| compound | symmetry | case | expt. | method | result |
|---|---|---|---|---|---|
| RhO2 | P42/mnm | (001) surface, 4.7 Å film | - | PBEsol | near-Fermi-level density of states (DOS, window half-width ≈ 0.2 eV) 1.072 states/eV per atom |
| corundum V2O3 | R-3c | - | ordered moment = 1.2 μB (for V) | PBE | highest spin moment of any atom 1.236 μ_B |